First-principles data

Formula, Space group, Case, Method, Remark, Result, experiment
Zn2Cd2MgO5, "C2221, No. 20", -, TPSS, -, computed energy gap 0.58 eV, -
Te2As2Se, "R-3m, No. 166", -, r2SCAN+D3(BJ), -, unit-cell edge length a 3.948 Å; c 29.40 Å; mass per unit volume 6.077 g cm⁻³; average nearest-neighbour interatomic distance 2.799 Å, -
Al2Au3Sr, "P6/mmm, No. 191", -, PBEsol, doubtful, density of states N(E) averaged over approximately E_F ± 0.2 eV 0.368 states/eV per atom, -
tungstic oxide (WO3), "Pbcn, No. 60", (001) plane strained biaxially by -1%, HSE06, -, unit-cell edge length a 7.474 Å; b 7.650 Å; c 7.683 Å; mass per unit volume 7.010 g cm⁻³; average nearest-neighbour interatomic distance 1.777 Å; minimum first-shell coordination distance d_min of W 1.762 Å, "unstrained WO3 (orthorhombic, Pbcn): density = 7160 kg/m³ (298 K)"